According to r2SCAN+rVV10, wurtzite GaN with Li on 8.33% of the cation sites and P on 8.33% of the cation sites (stress-free, one quasi-random Ga40Li4P4N48 cell) has an average Born dynamical charge of N transverse to the c axis of -2.61 e and a mean Born effective charge of nitrogen parallel to the c axis of -2.69 e.